Computed values

r2SCAN predicts that CaYB₂S₆ [R3̄] (pressure: 1 GPa) has an average volume per atom of 22.4 Å³/atom.
HISS predicts that TaCo₂ [Fd3̄m] (ε_biax = -0.75% in the (001) plane) has a net magnetic moment μ of 0.93 Bohr magnetons per atom.
optB88-vdW predicts that NbZn2In [P4/mmm] has an average volume per atom of 17.0 Å³/atom.
SCAN predicts that AsTe [Fm3̄m] (under +1.2% shear between [001] and [110]) (remark: doubtful: the k-mesh, or the interpolation on it, may be too coarse) has a total energy per atom referenced to zero strain of 0.012 meV/atom and a shear component of the stress tensor of 0.092 GPa.
AM05 predicts that TiPSe [Immm] has an electronic DOS in a window of about ±0.2 eV centered on the Fermi energy of 0.145 states/eV per atom.
optB88-vdW gives La₂S₂Te [R3m] an average volume per atom of 32.3 Å³/atom.
MS0 gives Ta₂VS₆ [P3̄1m] a net magnetic moment μ of 0.23 Bohr magnetons per atom.
LDA+U gives Ba2NiWO6 [Fm-3m] a net magnetic moment μ of 0.20 Bohr magnetons per atom.
r2SCAN gives V₂Au [C2/m] (ε_biax = +1% in the (100) plane, all other strains zero) a mean nearest-neighbor separation of 2.569 Å, a shortest bond length from V to its first coordination sphere of 2.481 Å and a distance from vanadium to the furthest atom in its first coordination sphere of 3.203 Å.
SCAN predicts that Cs2Pb2STe2 [C2/m] has a computed VBM–CBM gap of 1.01 eV.
GLLB-SC gives InAl₅As₅Sb [Cm] (+1.6% uniaxial deformation along [010]) a computed VBM–CBM gap of 2.04 eV.
WC predicts that Au₃Pd₇ [C2/m] has an electronic DOS in a window of about ±0.2 eV centered on the Fermi energy of 1.317 states/eV per atom.